DFT results

* F-covered amorphous Al<sub>2</sub>O<sub>3</sub> (7.2 F atoms/nm²), reaction AlI* + F* + HI(g) → AlI2* + HF(g) at a top Al atom (originally bonded to 2 O and 2 F), 1.11 nm² surface cell: rev-vdW-DF2//r2SCAN+rVV10 (remark: not checked against measurements; a state may be metastable; one patch of a glass that a learned potential made; the surface is metastable, as it has a lower form) reaction energy of the ligand uptake step 0.47 eV
* α-AlF3(01-12) with one added AlF3 unit, reaction AlCl* + F* + HCl(g) → AlCl2* + HF(g) at the added Al atom (originally bonded to 5 F), 1.92 nm² cell: r2SCAN+rVV10 (remark: not checked against measurements; a state may be metastable) reaction energy of the ligand uptake step 0.46 eV
* pristine MgO(100) surface, reaction MgCl2* + PMe3(g) → MgCl2(PMe3)* at a top Mg atom (originally bonded to 5 O), 1.41 nm² surface cell: rev-vdW-DF2//r2SCAN+rVV10 (remark: not checked against measurements; a state may be metastable) reaction energy of the ligand uptake step -0.74 eV
* clean wurtzite ZnO(10-10) surface, reaction ZnCl2* + NMe3(g) → ZnCl2(NMe3)* at a top Zn atom (originally bonded to 3 O), 1.34 nm² surface cell: r2SCAN+rVV10 (remark: not checked against measurements; a state may be metastable) reaction energy of the ligand uptake step -1.25 eV
* CoCl<sub>2</sub>(10-14) carrying one additional CoCl<sub>2</sub> formula unit, reaction Co(CH3)* + Cl* + CH4(g) → Co(CH3)2* + HCl(g) at the added Co atom (originally bonded to 4 Cl), 1.49 nm² surface cell: rev-vdW-DF2//r2SCAN+rVV10 (remark: not checked against measurements; another spin state is close in energy; its electronic state is in doubt) reaction energy of the ligand uptake step 0.86 eV
* (01-12) surface of InF<sub>3</sub>, reaction InI2* + F* + SiI4(g) → InI3* + SiFI3(g) at a top In atom (originally bonded to 6 F), 1.17 nm² surface cell: r2SCAN+rVV10 (remark: not checked against measurements; a state may be metastable) reaction energy of the ligand uptake step -0.53 eV
* β-phase ZrF<sub>4</sub>(100), reaction ZrH2* + F* + SiH4(g) → ZrH3* + SiH3F(g) at a top Zr atom (originally bonded to 6 F), 1.54 nm² surface cell: rev-vdW-DF2//r2SCAN+rVV10 (remark: not checked against measurements) reaction energy of the ligand uptake step 1.06 eV
* (001) surface of SnF<sub>4</sub>, reaction Sn* + PMe3(g) → Sn(PMe3)* at a top Sn atom (originally bonded to 6 F), 1.65 nm² surface cell: rev-vdW-DF2//r2SCAN+rVV10 (remark: not checked against measurements; a state may be metastable) reaction energy of the ligand uptake step -2.57 eV